Crystal	Case	Method	Remark	Cl-Cl distance at the transition state (a bond that the reaction breaks) [Å]	Lower bound on the transition state's imaginary frequency [cm-1]
monolayer MoSe2	etch step Cl2(g) → Cl (held as an anion, near the surface but with no covalent bond to it) + Cl (on 1 Se) (Cl2 breaking its Cl-Cl bond), cell area 1.51 nm²	r²SCAN+rVV10	-	3.21	91
Si(100)-(2×1):Cl with one Cl on each dimer atom	etch step Cl2(g) → Cl (held as an anion, near the surface but with no covalent bond to it) + Cl (on a further Si and a further Si), with the surface's Si-Si parted (the first reaction of Cl2 near the Si-Si back bond of (*Si)SiCl3; once the site has reacted with 2 Cl2; Ge in place of one of the site's Si neighbours), cell area 1.18 nm²	r²SCAN+rVV10	includes the strain of a crowded layer	2.16	126